Calculated properties

crystal & symmetry & system & functional & remark & result \\
\hline
L10 PdPt & P4/mmm, #123 & - & r2SCAN & - & mean atomic volume 15.1 Å^3/atom \\
pyrite PdSe2 (0 1 0) & - & 6.3 Å thick & LDA & doubtful & N(E) within ~0.2 eV of EF 0.262 states/eV per atom \\